DFT results

According to r2SCAN+D3(BJ), Sc₂TiO₅(001) surface (#63) (d_slab = 10.0 Å) has an electron affinity of 3.78 eV. According to HSE06, Fe₂Nb₂O₇(010) surface (#12) (d_slab = 8.1 Å) (remark: doubtful: this k-mesh is coarse for a metal) has an electron affinity of 3.29 eV. At the optB88-vdW level, InGa₂N₂As(11-20) surface (#156) (d_slab = 7.1 Å) shows an electron affinity of 4.50 eV. At the HSE06 level, MgZn₂O₃(100) surface (#31) (d_slab = 9.7 Å) shows an electron affinity of 3.31 eV. At the PBEsol level, Ga₂NP(010) surface (#8) (d_slab = 5.3 Å) shows an electron affinity of 4.36 eV. At the mBEEF level, the (10-10) surface of CsVI3 (P63/mmc) (6.9 Å film) (remark: not the ground state) shows an electron affinity of 2.34 eV. According to LDA+U, FeNb₂O₆(001) surface (#12) (d_slab = 11.9 Å) has an electron affinity of 3.15 eV. According to HSEsol, a 2D sheet of Mo₄Se₇S (#160) (layer count 1) (remark: doubtful) has an electron affinity of 3.70 eV. According to HSE12s, the (11-20) surface of In3Al2PSb4 (R3m) (4.4 Å film) has an electron affinity of 3.55 eV. At the HSE06+D3(BJ) level, a 2D sheet of SbSe (#12) (layer count 1) (remark: doubtful) shows an electron affinity of 4.51 eV. At the HSE06 level, the (010) surface of In2Ga2STe5 (Cm) (4.2 Å film) shows an electron affinity of 4.08 eV. According to r2SCAN+D3(BJ), a sheet of Sb2SSeI2 (Pm) (3 layers) (remark: doubtful) has an electron affinity of 4.28 eV. According to PBEsol, KIrSe₂(11-20) surface (#166) (d_slab = 9.7 Å) has an electron affinity of 3.39 eV. According to HSE03, a (11-20) film of NiF3 (about 10 Å thick, with H for the outermost F) has an electron affinity of 6.81 eV. In experiments on SnO2 (P42/mnm), the electron affinity is 4.3 eV. According to HSE06@PBE, the (001) surface of SnO2 (Fd-3m) (4.5 Å film) has an electron affinity of 4.78 eV. According to HSE06, ilmenite-type CaSnO₃(11-20) surface (d_slab = 8.3 Å) has an electron affinity of 3.49 eV. At the r²SCAN level, layered perovskite Sr₂TiO₄(100) surface (d_slab = 3.9 Å) shows an electron affinity of 0.92 eV. According to MS0, RbK₂H₂F(110) surface (#139) (d_slab = 11.2 Å) has an electron affinity of 0.48 eV. According to PBEsol+D3(BJ), the (100) surface of Zn5S4Se (I-4m2) (3.8 Å film) has an electron affinity of 2.92 eV. According to HSE06, MgPb₂Sn₂Se₅(010) surface (#44) (d_slab = 12.0 Å) has an electron affinity of 3.35 eV. According to r²SCAN, the (110) surface of ZrMoO4 (I41/amd) (5.3 Å film) has an electron affinity of 3.05 eV. At the LDA level, BaCdS₂(001) surface (#62) (d_slab = 6.9 Å) shows an electron affinity of 3.87 eV. According to HSE06, a (100) film of BeZn2Te3 (about 8 Å thick ({110} on the underlying cubic axes), with S for the outermost Te) has an electron affinity of 3.54 eV. At the r²SCAN level, LiCrSe₂(11-20) surface (#166) (d_slab = 14.6 Å) shows an electron affinity of 4.77 eV.